Task: estimate the DD-r²SCAN result for Nb at the Hf position paired with the F interstitial in monoclinic HfO2 (in its lowest form at each charge) (remark: the supercell may bias an open shell's anisotropy; not checked against measurements).
Answer: formation energy shift per percent of tensile biaxial (001) strain, q = +1, at E_F = E_V 61 meV/% and dE_f/dε (uniaxial stress ∥ [100], tensile ε > 0, q = +1, E_F = E_VBM) 90 meV/%